DFT results

rev-vdW-DF2 run on intermetallic Sr2Zn4InAl3 (P-4m2), neutral native strontium interstitial, 30-atom host supercell, chemical potentials taken from the elemental phases (remark: doubtful: it includes the strain energy of another functional's geometry) finished: formation enthalpy = 3.30 eV
LDA run on SnGe5 (tin germanide) (P3m1), neutral tin on the germanium site (site 5 of 10), 48-atom host supercell, Sn-rich regime (remark: doubtful: it includes the strain energy of another functional's geometry) finished: formation enthalpy = 0.06 eV